According to r2SCAN, the Si impurity in the bcc-W Σ3(110) twist GB (one solute atom per 0.85 nm²) (remark: this method missed its lab check) has a segregation energy from a substitutional site in bulk W (negative if bound) (most stable site) of -0.35 eV.